{"formula": "amorphous SiO2 with 4.1 OH per nm²", "case": "tricarbonyl(1,3-cyclohexadiene)ruthenium adsorbed on a full inhibitor layer of trimethoxy(propyl)silane (bound by Si(nPr)(OMe)3 + H* → SiC5H13O2* + CH4O; 2.8 per nm²), 1.45 nm² cell, gas at 10 Pa", "xc": "transition-state theory on ωB97M-V//r2SCAN+rVV10", "remark": "not checked against measurements; one patch of a glass that a learned potential made; the slab has a lower form; with estimated vibrations", "log10 of the equilibrium fractional coverage by the intact molecule, ignoring reactions (250 °C)": -8.7}
{"formula": "IGZO (InGaZnO₄)", "sg": "P2/m, monoclinic", "case": "point defect Fᵢ, Ga and Zn ordered in rows, charge 0, spin 1/2, about Cs symmetry, nucleus: O with 2 Ga at 1.81 to 2.00 Å, with the most spin", "xc": "HSE06", "net p spin on the atom (in its PAW sphere) [electrons]": 0.489}